| compound | symmetry | case | theory | remark | surface energy σ [J m-2] |
|---|---|---|---|---|---|
| La4YGa5 | P4/mmm | (101) surface, 10.8 Å film | LDA | doubtful: it includes the strain energy of another functional's geometry | 1.26 |
| Pt-Ni-Cu-Al compound Pt$_{2}$NiCuAl$_{6}$ | P3m1 | (11$\bar{2}$0) slab, 4.1 Å film | SevenNet-0 (machine-learned potential) | - | 1.18 |
| calcium scandium selenide CaScSe$_{2}$ | R$\bar{3}$m | (11$\bar{2}$0) slab, 3.9 Å film | PET-MAD-S 1.6 (machine-learned potential) | - | 0.78 |
| Mg-W-Rh compound Mg$_{3}$WRh$_{4}$ | I4/mmm | (100) slab, 10.9 Å film | r²SCAN | - | 1.93 |
| Cd3Zn2S2Te3 | Imm2 | (100) surface, 6.4 Å film | HISS | doubtful: it includes the strain energy of another functional's geometry | 0.34 |
| indium aluminum oxide In$_{3}$AlO$_{6}$ | P$\bar{6}$m2 | (11$\bar{2}$0) slab, 5.1 Å film | HSE06 | - | 1.15 |
| potassium indium hydride KInH | R$\bar{3}$m | (11$\bar{2}$0) slab, 10.2 Å film | PBEsol | - | 0.43 |
| Ca-Mg-La-Ag compound CaMgLaAg | P4mm | (110) slab, 5.3 Å film | HISS+SOC | doubtful: it includes the strain energy of another functional's geometry | 0.70 |
| Pt-Pd compound Pt$_{2}$Pd$_{7}$ | P$\bar{3}$1m | (11$\bar{2}$0) slab, 7.1 Å film | EAM (force field) | - | 1.90 |
| (11$\bar{2}$0) HgZn$_{4}$SeTe$_{4}$ surface | R3m | 6.4 Å film | PET-OMat-S+D3(BJ) (machine-learned potential) | - | 0.39 |
| cesium gallium hydride CsGaH$_{4}$ | Pnma | (100) slab, 14.8 Å film | r²SCAN | doubtful: the cells may differ in a second way, such as a distortion that only some of them made, so their differences needn't come from the stated change | 0.16 |
| (110) ThSi2-type YSi$_{2}$ surface | - | 5.5 Å film | HISS | doubtful: it includes the strain energy of another functional's geometry | 0.81 |
| Ba2CaBiO6 | R-3 | (11-20) surface, 6.1 Å film | MACE-MPA-0 (machine-learned potential) | - | 0.68 |
| Pt-Ni compound Pt$_{4}$Ni | I4/m | (110) slab, 8.6 Å film | MEAM (force field) | - | 2.46 |
| Ir-Pt compound Ir$_{8}$Pt | I4/mmm | (101) slab, 13.9 Å film | HSE03 | doubtful: it includes the strain energy of another functional's geometry | 3.11 |
| zirconium oxide Zr$_{3}$O$_{2}$ | R$\bar{3}$c | (10$\bar{1}$1) slab, 9.2 Å film | r²SCAN | - | 1.77 |
| AgInTiS3 | Cmcm | (010) surface, 15.1 Å film | HSE06 | doubtful: it includes the strain energy of another functional's geometry | 0.35 |
| Ru-Cu-Al compound Ru$_{2}$CuAl$_{3}$ | Pmma | (100) slab, 10.4 Å film | PBEsol | - | 2.19 |
| Rh-Co compound Rh$_{2}$Co$_{3}$ | R$\bar{3}$m | (10$\bar{1}$1) slab, 11.2 Å film | SevenNet-l3i5 (machine-learned potential) | - | 2.14 |
| HfTi3Cu2 | P4mm | (110) surface, 8.4 Å film | MACE-MPA-0 (machine-learned potential) | - | 1.71 |
| (100) SrZnOTe surface | Cmc2$_{1}$ | 10.6 Å film | HISS | doubtful: it includes the strain energy of another functional's geometry | 0.49 |
| Au2CuSn4 | C2/m | (001) surface, 17.6 Å film | PET-OMAD-S (machine-learned potential) | - | 0.53 |
| (010) Bi$_{2}$InS$_{4}$I surface | C2/m | 5.9 Å film | PBEsol | - | 0.51 |
| Cd3ZnS3Te | Cm | (010) surface, 8.3 Å film | r²SCAN+SOC | doubtful: it includes the strain energy of another functional's geometry | 0.26 |